When hexagonal CuLa3GeS7 (P63, hexagonal) (at the lattice parameters of La3CuPbS7) is calculated with HSE, the mean electron mass is 0.88 electron masses. We ran MS2 on monoclinic SnPb3Te4 (C2/m, monoclinic) (+1% equibiaxial strain in (001), other strain components zero) (remark: doubtful: the result may have an error that comes from the set-up or the analysis) and found that its mean electron mass is 0.13 electron masses. When monoclinic Sn6Pb2Se7S (Cm, monoclinic) is calculated with mBJ, the mean electron mass is 0.21 electron masses. When tetragonal In2BeSiN4 (I-42m, tetragonal) is calculated with GGA-PBEsol, the mean electron mass is 0.19 electron masses. We ran DFT-LDA on RbKS5 (Cm) (on the lattice of RbKSe5) and found that its mean electron mass is 1.36 electron masses. We ran r2SCAN+rVV10 on monoclinic HfTeSe4 (P2/m, monoclinic) and found that its mean electron mass is 0.19 electron masses. When orthorhombic ZnCd2MgTe4 (Pmm2, orthorhombic) is calculated with GGA-PBEsol, the mean electron mass is 0.09 electron masses. We ran GGA-PBEsol on rhombohedral InTlZn3Se6 (R3, rhombohedral) and found that its mean electron mass is 0.05 electron masses. When triclinic C6H22Br4N2Sn (P-1, triclinic) (at a pressure of 2 GPa) is calculated with rVV10, the mean electron mass is 1.04 electron masses. We ran r²SCAN on tetragonal CuSrSCl (P4/nmm, tetragonal) and found that its mean electron mass is 0.40 electron masses. When rhombohedral YMg2SbO6 (R3, rhombohedral) ([0001], [1-100] shear strain component = +1.2%) is calculated with r²SCAN, the mean electron mass is 0.46 electron masses. We ran rVV10 on triclinic CH8N4O4S (P-1, triclinic) (at a pressure of 1.5 GPa) (remark: doubtful) and found that its mean electron mass is 5.00 electron masses. When triclinic C3H6N8 (P-1, triclinic) (+2% equibiaxial strain in (001), other strain components zero) is calculated with rVV10 (remark: doubtful), the mean electron mass is 4.23 electron masses. We ran r²SCAN on tetragonal Ti2LaNaO6 (P4/mmm, tetragonal) ((100) plane strained biaxially by +1%) (remark: doubtful) and found that its mean electron mass is 0.67 electron masses. When triclinic C12H4F4Cl2Se2 (P-1, triclinic) (uniaxial [010] strain of -1.5%) is calculated with rVV10 (remark: doubtful), the mean electron mass is 5.56 electron masses. When K2NiF4-type Ca2GeO4 ((001) plane strained biaxially by -0.75%) is calculated with r²SCAN, the mean electron mass is 0.44 electron masses. We ran GGA-PBEsol on tetragonal HgK2SiTe4 (I-42m, tetragonal) (+1.5% uniaxial deformation along [001], cell otherwise fixed) and found that its mean electron mass is 0.31 electron masses. We ran r²SCAN on MgCd5S2Te4 (P3m1) and found that its mean electron mass is 0.13 electron masses. We ran TASK on K3AsS4 (I-42m) and found that its mean electron mass is 2.82 electron masses. We ran HSE06+D3 on monoclinic C6Cl4O2 (P21/c, monoclinic) ((001) plane strained biaxially by -0.75%) (remark: doubtful) and found that its mean electron mass is 4.36 electron masses. We ran r²SCAN on tetragonal Al2ScLaO6 (P4/mmm, tetragonal) ([100], [001] shear strain component = +2.25%) and found that its mean electron mass is 0.80 electron masses. We ran r2SCAN+D3(BJ) on δ-VPO5 (uniaxial [001] strain of +1%) and found that its mean electron mass is 2.95 electron masses. We ran r²SCAN on tetragonal ZnMgC (P4222, tetragonal) and found that its mean electron mass is 0.12 electron masses. When monoclinic TiZn2Ag4GeSe8 (C2, monoclinic) is calculated with GGA-PBEsol, the mean electron mass is 0.14 electron masses. When tetragonal ZnLi2GeSe4 (I-42m, tetragonal) (at the lattice parameters of Li2ZnGeS4) is calculated with HSE, the mean electron mass is 0.28 electron masses. When orthorhombic NaB6C (Amm2, orthorhombic) (+3% equibiaxial strain in (001), other strain components zero) is calculated with GGA-PBEsol, the mean electron mass is 0.36 electron masses. We ran r2SCAN+D3(BJ) on β-KrF2 (P42/mnm, tetragonal) (at a pressure of 4 GPa) and found that its mean electron mass is 0.87 electron masses. We ran GGA-PBEsol on orthorhombic ordered MgSe0.125Te0.875 (Pmm2, orthorhombic) (+4.5% uniaxial deformation along [010], cell otherwise fixed) and found that its mean electron mass is 0.17 electron masses. We ran r2SCAN-L on KCs3I4 (Cmmm) and found that its mean electron mass is 0.37 electron masses. When 2H-WS2 (P63/mmc, hexagonal) ([11-20], [1-100] shear strain component = +2.4%) is calculated with GFN1-xTB (tight binding) (remark: doubtful), the mean electron mass is 0.93 electron masses. When trigonal Mg7SnS6Se2 (P3m1, trigonal) is calculated with HSE, the mean electron mass is 1.04 electron masses. We ran HSE on CaO (Pm-3m) and found that its mean electron mass is 0.59 electron masses. As measured, CaO (phase not stated) has an electron mass of 0.68 m_e (700 to 800 K, polaron, Hall mobility).